Calculated properties

Formula & Symmetry & System & Theory & Remark & Result \\
\hline
aqueous conversion of [MoO2(C6H4O2)(C6H5O2)(H2O)]⁻ (distorted octahedral, singlet, ligand bound by 3 phenolic O, protonated at phenolic O) to [MoO(C6H4O2)2(OH)]⁻ (octahedral, singlet, ligand bound by 4 phenolic O) & - & balanced by liquid water; ligand, in any protonation state: catecholate & ωB97M-V/SMD//B3LYP-D4 with no outer waters & not checked against measurements & standard Gibbs energy change at 25 °C 12.0 kJ/mol \\
zinc-blende GaSb & F-43m & interstitial Ar, with the pure elements as reservoirs & HSE06 & an unsure finite-size correction; a lower state may be missing; not checked against measurements & defect formation enthalpy with the Fermi energy at midgap 3.54 eV; thermodynamically stable charge state at E$_F$ = E$_{VBM}$ + E$_g$/2 0.00 e; charge-state 0 formation energy (E$_F$ at the VB maximum) 3.54 eV \\
O(2×2)/Ru(0001) surface with hcp-site O at 1/4 ML coverage & - & Br atom (in Br3Ti; bonded to Ti, and to 3 Ru of the surface) of reacted TiBr4 (split into Br3Ti (on O and Ru) and Br (on Ru)), coverage = 0.99/nm2 & r²SCAN+rVV10 & other products may be lower & bond length d(Br-Ti) 2.75 Å; closest Br–Ru contact distance to the surface 2.60 Å; d$_{max}$(Br–Ru_surf) 2.83 Å; vertical distance above the highest heavy atom of the adsorbate-free surface 1.0 Å \\
BN & F-43m & vanadium (V, which isn't a vacancy) on B's site, charge +1, spin 1/2, about D2d symmetry, nucleus: B with 4 N at 1.56 to 1.57 Å, 3.62 Å from the atom with the most spin, mean of 4 alike & DD-PBE0 on HSE06 geometries & - & a$_{iso}$(¹¹B) 0.19 MHz; A$_{dip}$(¹¹B) (A∥ = A$_{iso}$ + 2A_dip) 0.60 MHz; e²qQ/h for ¹¹B -0.12 MHz; atomic spin population (Voronoi partitioning) 0.000 electrons \\
monolayer CuBiP$_2$S$_6$ in the CuInP$_2$S$_6$ structure & - & second-lowest form kept from a search in a 2×1 cell, on the polar form's lattice, space group P21 & r²SCAN+rVV10 & not checked against measurements; only roughly relaxed, and may have returned to the polar or another known form & total energy referenced to the polar configuration 38 meV per 10-atom cell; magnitude of the vacuum-level difference across it 0.00 V; thickness t between the top and bottom planes of atoms 4.28 Å \\
HfZrO4 & Pc & Ga on Hf's site next to Ga on Hf's site, polar orthorhombic phase, Hf and Zr in alternate (001) planes, charge -1, spin 1/2, about C1 symmetry, nucleus: Ga with 6 O at 1.90 to 2.16 Å, part of the defect, 1.9 Å from the atom with the most spin & r²SCAN on HSE06 geometries & this charge is never the stable one; the isotropic part lacks core polarization; in a test radical the isotropic part was over 25% off the all-electron value & isotropic hyperfine parameter a(⁶⁹Ga) -107 MHz; axial hyperfine coupling constant b of ⁶⁹Ga (with A∥ = a + 2b) 0.79 MHz \\
α-quartz germanium(IV) oxide & - & H$_{i}$-H$_{i}$ pair, charge state 0, C2 symmetry & HSE06 at r²SCAN's lattice & - & d(H–H) at the defect 0.738 Å \\
the aqueous cleavage of the Si-O bond of Si(OSiH3)(CH3)2-OSiH3 (a cluster model of a low-k organosilicate) by HF2⁻ with NH4⁺ & - & 3 further explicit waters, etchant at 1 mol/L, its parts already together, an alternative to the lowest path found, associative path & ωB97M-V/C-PCM//B3LYP-D4 & this method missed its lab check & Gibbs energy of activation at 25 °C taken as the largest increase from the reactants or any preceding minimum 92.3 kJ/mol \\
process HF + Ti(OH)$_3$(OSiF$_3$) → SiF$_4$ + Ti(OH)$_4$ in the aqueous phase & - & 1 mol dm⁻³ in pure water, undissociated forms, no explicit solvent & PBE0-D3(BJ)/SMD//B3LYP-D4 & checked against only a few measurements; the continuum hydrates HF too weakly & free energy of reaction ΔG$_r$ (T = 25 °C) 6.8 kJ/mol \\
(101) surface of α-cristobalite SiO$_2$ with 4.9 Q³ silanols/nm² & - & band of the bend of SiH bonded to two N and O (the higher in wavenumber of 2 such; one mode per cell) at the reacting site after the step Hf-O-H* + SiH(NMe2)3 → Hf-O-SiH(NMe2)2* + HNMe2 (earlier: HfCl4 binds at O-H and loses Cl as HCl, then H2O replaces the grafted group's Cl with OH, releasing HCl (three times)), lateral cell size 1.6 nm² & r²SCAN+rVV10 & such values missed their lab check in r2SCAN+rVV10; the product may have lower forms & band position (harmonic approximation) 874 cm-1 \\
monoclinic gallium sesquioxide & - & Ga$_{i}$, μ$_{tot}$(q = +3) = 0 μB, μ$_{tot}$(q = +2) = 1 μB & HSE06 + one-dimensional multiphonon theory & one charge is never the lowest (negative U); from an extrapolated curve; such values missed their lab check badly, and real capture can be far faster & direct non-radiative multiphonon capture cross-section for electrons at 150 K, defect initially in charge state +3 4.4e-14 cm² \\
monoclinic hafnium(IV) oxide & - & S$_{O}$-F$_{i}$ pair, most stable configuration of each charge state & HSE06 & not checked against measurements & formation enthalpy change ΔH$_f$ of the defect (q = -1, E$_F$ = E$_{VBM}$) at -1.5% hydrostatic volumetric strain 174 meV; formation enthalpy change ΔH$_f$ of the defect (q = -1, E$_F$ = E$_{VBM}$) at +1.5% hydrostatic volumetric strain -150 meV; E$_{form}$(ε$_{biax}$ = -2%) − E$_{form}$(ε$_{biax}$ = 0), (001) plane, q = -1, E$_F$ = E$_V$ 520 meV; E$_{form}$(ε$_{biax}$ = +2%) − E$_{form}$(ε$_{biax}$ = 0), (001) plane, q = -1, E$_F$ = E$_V$ -470 meV; change in defect formation energy at -1% strain under uniaxial stress along [100], charge state -1, Fermi level at the VBM 48 meV; change in defect formation energy at +1% strain under uniaxial stress along [100], charge state -1, Fermi level at the VBM -58 meV \\
dissociation of adsorbed SiH$_2$I$_2$ into adsorbed SiHI$_2$ and H on CO-precovered Ni/Si-terminated NiSi(111) (8.6 CO/nm²) & - & simulation cell of 1.16 nm² in the surface plane & r²SCAN+rVV10//rev-vdW-DF2 & not checked against measurements; the surface itself rearranges; it may split as it lands; the layer rearranges into a higher form than its reference, and a lower one may exist & ΔE$_r$ (each adsorbed species calculated separately) 0.56 eV \\
ferroelectric Pca2_1 HfO$_2$(001) film sandwiched between W(110) electrodes under short-circuit conditions & - & 8 cation planes thick, bcc W strained to fit the film, abrupt single-domain model, polarization counted from cubic fluorite, with 1/2 O added for each outermost cation at its top interface, at the bottom electrode & TASK on r²SCAN+rVV10 geometries & the same calculation in r2SCAN+rVV10 missed its lab check; includes any change in the interface's bonding & change in electron Schottky barrier height on polarization reversal (P away from minus toward the electrode) -0.55 eV \\
wurtzite gallium mononitride & - & S$_{N}$-V$_{Ga}$ pair, charge 0, spin 1, about C1 symmetry, nucleus: Ga with 4 N at 1.93 to 1.97 Å, 1.93 Å from the atom with the most spin & HSE06 & - & e²qQ/h for ⁶⁹Ga 16.7 MHz; asymmetry of the EFG tensor 0.22; atomic spin population (Voronoi partitioning) -0.005 electrons; N$_s$↑ − N$_s$↓ in the atom's PAW sphere -0.005 electrons; PAW-sphere p spin population of the atom -0.011 electrons; d-orbital spin population in the atom's PAW sphere 0.008 electrons \\
gaseous InMe(OH)2 & - & name: dihydroxo(methyl)indium & binary-encounter-Bethe (BEB) theory on G0W0 levels//ωB97X-D3(BJ) & not checked against measurements & Maxwellian EII rate coefficient at kT_e = 2 eV 2e-16 m³/s; Maxwellian EII rate coefficient at kT_e = 3 eV 1.9e-15 m³/s; Maxwellian EII rate coefficient at kT_e = 5 eV 1.3e-14 m³/s; Maxwellian EII rate coefficient at kT_e = 10 eV 7.3e-14 m³/s \\
TaN & P-62m & Ar trapped at a vacancy of Ta, the lowest of the inequivalent Ta sites & r2SCAN & not checked against measurements; the small cell strains the interstitial, raising its energy; includes the vacancy's move to another kind of site & log₁₀(N$_{vac}$/N$_{host}$) for a trapped Ar fraction of 0.5 at T = 100 °C -98.7; log₁₀(N$_{vac}$/N$_{host}$) for a trapped Ar fraction of 0.5 at T = 400 °C -55.1; log₁₀(N$_{vac}$/N$_{host}$) for a trapped Ar fraction of 0.5 at T = 800 °C -34.9 \\
zinc-blende gallium monophosphide & - & Zr$_{Ga}$, μ$_{tot}$(q = +1) = 0 μB, μ$_{tot}$(q = 0) = 1 μB & HSE06 & such values missed their lab check & reorganisation energy λ for q = +1, starting at the q = 0 equilibrium geometry 0.10 eV; Huang–Rhys factor S for relaxation in charge state +1 from the geometry of charge state 0 4.0; effective phonon frequency ħΩ for charge state +1 in the +1/0 configuration coordinate diagram 23 meV; reorganisation energy λ for q = 0, starting at the q = +1 equilibrium geometry 0.10 eV; Huang–Rhys factor S for relaxation in charge state 0 from the geometry of charge state +1 3.9; effective phonon frequency ħΩ for charge state 0 in the +1/0 configuration coordinate diagram 23 meV \\
non-polar Pbcn phase of HfO$_2$ with 6.25% of the cations replaced by Sc and 6.25% by V & - & zero external stress, random alloy modelled by one Hf$_{28}$Sc$_2$V$_2$O$_{64}$ SQS & LDA & not checked against measurements & pseudocubic lattice parameter, shortest axis 4.854 Å; intermediate axis length of the pseudocubic unit cell 5.112 Å; maximum pseudocubic lattice parameter 5.620 Å \\
Ni substituting for Si at the Σ5 (310)[001] symmetric tilt grain boundary in fluorite CoSi2 & - & one solute atom per 0.89 nm² & RPBE & not checked against measurements; the host has moments that may be an artifact; the fracture surfaces are metastable & solute-induced change in the work of separation per solute atom in the Rice-Wang model, solute staying where cleavage leaves it (negative = embrittling) -0.07 eV \\
copper & Fm$\bar{3}$m, #225 & substitutional-interstitial Co-N pair (Co on the Cu site), 108-site cell, d$_{pair}$ = 3.12 Å, 3 host neighbors in common, CN(N–Cu) = 6 & r2SCAN & - & change in total relaxation volume on association of the two defects -0.2 Å^3; maximum displacement d$_{max}$ of the host atoms 0.13 Å; q$_{Bader}$(Co) 0.21 e; closest Co-Cu contact 2.51 Å; displacement of Co from the ideal lattice site 0.03 Å; q$_{Bader}$(N) -1.20 e \\
first transition state in the aqueous cleavage of the Ga-O bond of Ga(OH)2(H2O)-OZn(OH)(H2O)2 (a cluster model of an oxide of In, Ga, Zn or Sn, such as IGZO or ITO) by HF with H3O⁺ & - & 3 further explicit waters, etchant at 1 mol/L, its parts already together, a path on which the metal first binds the new group; at this point: Ga-F forms & ωB97M-V/SMD//B3LYP-D4 & - & Wiberg bond index of the forming Ga–F bond 0.15 \\
amorphous InZnO_x (In/Zn = 1/2) & - & O atom (bonded to 2 In and 1 Zn at 1.97 to 2.12 Å), undefected host, quenched structure no. 7 & r2SCAN & such values missed their lab check; a learned potential made the glass & ¹⁷O QCC (C_Q) 4.65 MHz; asymmetry η$_Q$ of the quadrupole coupling tensor 0.42 \\
monoclinic zirconium(IV) oxide & - & N$_{O}$-Ta$_{Zr}$ pair, charge 0, on the O site with 4 Zr at 2.15 to 2.27 Å, atom: N with 1 Ta at 1.98 Å, 3 Zr at 2.18 to 2.29 Å and 1 O at 2.57 Å, part of the defect & r2SCAN & - & N Bader charge q (ground state) -1.61 e \\